Computed values

Q: What does r2SCAN+rVV10 give for La₇C₂Bi₃ (space group Cmmm, no. 65)?
A: The mean atoms-in-molecules (AIM) charge on La is 1.27 e, the mean atoms-in-molecules (AIM) charge on C is -1.95 e and the mean atoms-in-molecules (AIM) charge on Bi is -1.67 e.

Q: What does DFT (r2SCAN) give for SrMg₂Ge (space group P4/nmm, no. 129)?
A: The mean atoms-in-molecules (AIM) charge on Sr is 1.29 e, the mean atoms-in-molecules (AIM) charge on Mg is 0.79 e and the mean atoms-in-molecules (AIM) charge on Ge is -2.86 e.

Task: estimate the DFT (r2SCAN) result for Sr3Mg4Ge4 (space group Immm).
Answer: mean atoms-in-molecules (AIM) charge on Sr 1.31 e, mean atoms-in-molecules (AIM) charge on Mg 1.46 e and mean atoms-in-molecules (AIM) charge on Ge -2.44 e

Task: estimate the DFT (r2SCAN) result for Y₃Rh₂Ge₄ (space group C2/m, no. 12).
Answer: mean atoms-in-molecules (AIM) charge on Y 1.67 e, mean atoms-in-molecules (AIM) charge on Rh -0.93 e and mean atoms-in-molecules (AIM) charge on Ge -0.78 e

Task: estimate the DFT (r2SCAN) result for CuSi₂P₃ (space group Imm2, no. 44).
Answer: mean atoms-in-molecules (AIM) charge on Cu 0.28 e, mean atoms-in-molecules (AIM) charge on Si 2.06 e and mean atoms-in-molecules (AIM) charge on P -1.47 e

Q: What does DFT (r2SCAN) give for Lu2Ni2In (space group P4/mbm)?
A: The mean atoms-in-molecules (AIM) charge on Lu is 1.50 e, the mean atoms-in-molecules (AIM) charge on Ni is -1.17 e and the mean atoms-in-molecules (AIM) charge on In is -0.66 e.

Task: estimate the DFT (r2SCAN) result for Ba₂Ag₃Ga₄Al (space group P4̄m2, no. 115).
Answer: mean atoms-in-molecules (AIM) charge on Ba 1.25 e, mean atoms-in-molecules (AIM) charge on Ag -0.62 e, mean atoms-in-molecules (AIM) charge on Ga -0.34 e and mean atoms-in-molecules (AIM) charge on Al 0.72 e

Q: What does r2SCAN+U+rVV10 give for BeCrSnF₆ (space group P1, no. 1)?
A: The mean atoms-in-molecules (AIM) charge on Be is 1.78 e, the mean atoms-in-molecules (AIM) charge on Cr is 1.61 e, the mean atoms-in-molecules (AIM) charge on Sn is 1.65 e and the mean atoms-in-molecules (AIM) charge on F is -0.84 e.